Crystal, Symmetry, Case, Theory, Average nearest-neighbor distance around Nd (CN = 2) [Å]
MgLaNdCoCd, Pmmm, "(1,1) superlattice", DFT (PBEsol), 2.483